Q: What does PBE0-D3(BJ)//ωB97X-D3(BJ) give for gaseous SiCpH2 (name: (cyclopentadienyl)dihydridosilicon) (remark: not checked against measurements)?
A: The vertical IP is 7.59 eV, the IP_ad is 6.11 eV, the vertical electron affinity is 0.82 eV, the adiabatic electron affinity EA_ad (anion undergoes rearrangement) is 1.50 eV and the vertical detachment energy (VDE) of the structurally rearranged anion is 2.21 eV.

Task: estimate the HSE06 result for oxygen-site carbon (C_O) in monoclinic zirconium oxide [P21/c] (charge +1, spin 1/2, on the O site with 3 Zr at a mean 2.09 Å, about C1 symmetry, nucleus: C with 1 O at 1.38 Å and 3 Zr at 2.28 to 2.50 Å, part of the defect and with the most spin) (remark: this charge is never the stable one).
Answer: isotropic HFCC for ¹³C 57.3 MHz, b(¹³C) (where A∥ = a + 2b) 57.9 MHz, spin-up minus spin-down electron count in the atom's Voronoi cell 0.624 electrons, integrated s spin density inside the atomic PAW sphere 0.019 electrons and atomic p spin population ρp (PAW sphere) 0.316 electrons

Task: estimate the HSE06 on r2SCAN geometries result for a Ga atom (neighbours O at 1.83, 1.84, 1.85 and 1.87 Å; H at 2.13 Å; nearest metal Ga at 2.78 Å; 2.13 Å from the defect) at interstitial H (charge 0; as H on metal; nearest metals Ga at 2.1 Å, Ga at 2.2 Å, Ga at 2.9 Å, Ga at 2.9 Å and In at 3.1 Å) in amorphous In-Ga oxide (In:Ga = 1:5) (remark: a learned potential made the glass; the structure isn't a minimum in HSE06; this form is never the stable one in HSE06).
Answer: local s spin magnetization inside the PAW sphere -0.006 electrons, p-electron spin moment of the atom within its PAW sphere -0.005 electrons and d spin density integrated over the atom's PAW sphere 0.007 electrons

Task: estimate the r2SCAN on r2SCAN+rVV10 geometries result for one H2O molecule in amorphous HfO2 (at one cell's lowest site, centred 2.45 Å from the nearest atom of the undisturbed glass, closest contact H to O 1.56 Å) (remark: not checked against measurements; a learned potential made the glass; for the intact gas, which may also react with the glass).
Answer: E_sol (vs. free gas, < 0 if bound) -1.03 eV

Task: estimate the PBEsol on r2SCAN+rVV10 geometries result for a shorted capacitor of polar (Pca21) Hf0.5Zr0.5O2 (001) between Ti-ended TiN(111) electrodes (8 cation planes thick, ordered alloy, rock-salt TiN strained to fit the film, abrupt single-domain model, polarization counted from cubic fluorite, with 1/2 O removed for each outermost cation at its top interface, at the bottom electrode) (remark: the same calculation in r2SCAN+rVV10 missed its lab check; includes any change in the interface's bonding).
Answer: electron barrier change ΔΦn upon polarization switching (away from the electrode minus toward it) 0.27 eV

Q: What does scalar-relativistic r2SCAN give for the Ti + Ta system (two neutral atoms in free space) (in the lowest electronic state located)?
A: The gap from the lowest to the next electron configuration found with the atoms 1.8 Å apart is 0.39 eV and the gap from the lowest to the next electron configuration found with the atoms 2 Å apart is 0.07 eV.

Task: estimate the r2SCAN+rVV10 result for P substituting for Sc at the coincidence interface of Al3Sc(111) with two sheets of graphene (most stable site, one solute atom per 0.87 nm², matched at 3:16 surface cells, rotated by 30°, graphene strained by 1.8% and 1.8%) (remark: an idealized interface, with no sites tried inside the graphene).
Answer: r_min(P–Al) measured from the solute 2.30 Å, r_min(P–Sc) measured from the solute 2.98 Å, r_min(P–C) measured from the solute 3.16 Å and site volume of the P solute from Voronoi tessellation 19.0 Å³

Q: What does LAK on r2SCAN geometries give for an O atom (neighbours Ga at 1.80 Å (which has 3 O), Zn at 1.94 Å (4 O), Zn at 2.00 Å (5 O); 3.05 Å from the defect) at an O vacancy (charge +1; the missing O was bonded to 2 Ga and 1 Zn; nearest metals Ga at 1.4 Å, Ga at 1.7 Å, Zn at 2.6 Å, Zn at 3.1 Å and Zn at 3.2 Å) in gallium zinc oxide (amorphous, 1 Ga per 5 Zn) (remark: not checked against measurements; a learned potential made the glass; the structure isn't a minimum in HSE06; this form is never the stable one in HSE06)?
A: The ¹⁷O isotropic hyperfine coupling constant is -20.8 MHz, the oxygen-17 principal hyperfine parameter A of smallest magnitude is -8.3 MHz, the oxygen-17 principal hyperfine parameter A of intermediate magnitude is -8.8 MHz and the largest-magnitude ¹⁷O A-tensor principal component is -45.2 MHz.